Computed values

PBE run on Ag2CuIn (Pmm2) finished: electronic density of states near the Fermi level (within about 0.2 eV) = 0.323 states/eV per atom